DFT results

At the r²SCAN+rVV10 level, the reaction Pd* + 2 Cl* + en(g) → Pd vacancy + PdCl2(en)(g) (en = ethylenediamine) at a top Pd atom (originally bonded to 4 Cl) on (110) surface of α-PdCl2 (surface unit cell of 1.55 nm²) (remark: not checked against measurements) shows an overall reaction energy per atom removed of 2.09 eV.
At the HSE06-D3(BJ)//r²SCAN+rVV10 level, the reaction Al* + 3 F* + 2 NH3(g) → Al vacancy + AlF3(NH3)2(g) at a top Al atom (originally bonded to 5 F) on amorphous AlF3 model (surface unit cell of 1.39 nm²) (remark: not checked against measurements; one site of one small amorphous model) shows an overall reaction energy per atom removed of 1.21 eV.